At the rev-vdW-DF2 level, the Ru(CH₂CHCHCH)/Ru(0001) adsorption system (remark: this method missed its lab check) shows a formation energy E_f with respect to solid ruthenium and gaseous CH₄ and H₂ of 4.13 eV. According to ωB97X-D3(BJ), the reaction of Ga(CH₃)₃ with SiHCl₃ to form Ga(SiCl₃)(CH₃)₂ and CH₄ in the gas phase has a ΔS of reaction at 1 bar and 298 K of -10.3 J/(mol K) and a zero-point energy difference (products minus reactants) of 3.6 kJ mol⁻¹. According to r2SCAN, N on O's site next to interstitial H in monoclinic HfO2 [P21/c] (charge +2, on the O site with 3 Hf at 2.04 to 2.14 Å) has an atoms-in-molecules (AIM) charge of one oxygen atom 2.8 Å from the defect's center of -1.36 e, an average partial charge from Bader analysis of 3 oxygen atoms 3.0 Å away from the defect center of -1.31 e, an atoms-in-molecules (AIM) charge of one hafnium atom 3.2 Å from the defect's center of 2.65 e, an atoms-in-molecules (AIM) charge of one oxygen atom 3.2 Å from the defect's center of -1.30 e, an atoms-in-molecules (AIM) charge of one hafnium atom 3.3 Å from the defect's center of 2.65 e and an atoms-in-molecules (AIM) charge of one hafnium atom 3.6 Å from the defect's center of 2.65 e. At the HISS level, B on Si's site in alpha-quartz SiO2 [P3221] (net spin 2 μB at charge +1 and 1 μB at charge 0, in a metastable form at charge +1) (remark: the same atoms are lower as another defect; such values missed their lab check) shows a vertical emission energy for recombination of a conduction band electron with the defect in charge state +1 of 6.59 eV and an E_opt (vertical), hole photoionization to the valence band from charge +1 of 2.39 eV.